Computed values

monoclinic (P21/c) ZrO2 with C on 1.56% of the anion sites and compensating vacancies on 1.56% of the O sites, stress-free, Zr32CO62 cell by r2SCAN+rVV10 => ⟨Z*⟩ of Zr 5.26 e, ⟨Z*⟩ of O -2.66 e, ⟨Z*⟩ of C -3.49 e